Simulation summary

Within r2SCAN+rVV10, the BaWO4(001)/tetragonal PbTiO3(100) interface is found to have a W_sep of 1.16 J m⁻², a shortest interatomic distance across the interface of 2.15 Å and a potential step due to the interface dipole of -0.306 eV.
Ni3ZnSi2 in No. 1 was studied in r2SCAN meta-GGA, where its modulus of elasticity in shear equals 77 GPa and its elastic modulus (E) equals 204 GPa.
BaCdPF in P4/nmm was studied in r2SCAN+rVV10, where its E_f equals -2.07 eV per atom.
the Nb6C5(110)/Ag3PSe4(010) interface was studied in r2SCAN+rVV10 (remark: this method failed a lab check: work of separation), where its W_sep equals 2.26 J m⁻².
Within r2SCAN+rVV10, the PbO(100)/GeSe(100) interface is found to have a W_sep of 0.348 J m⁻², a shortest interatomic distance across the interface of 3.47 Å and a potential step due to the interface dipole of -0.286 eV.
the Na2HgO2(110)/SnO2(100) interface, fit 3 was studied in r2SCAN+rVV10, where its W_sep equals 0.740 J m⁻², its shortest interatomic distance across the interface equals 2.06 Å and its potential step due to the interface dipole equals -1.67 eV.
the GaP(110)/NaF(100) heterointerface, fit 2 was studied in r2SCAN+rVV10 with HSE06 band edges, where its barrier height for holes going from GaP to NaF equals 3.55 eV and its barrier height for electrons going from NaF to GaP equals -3.07 eV.
Ca6In2O in No. 225 was studied in r2SCAN meta-GGA, where its first-stage gravimetric Mg uptake capacity equals 11.7 %.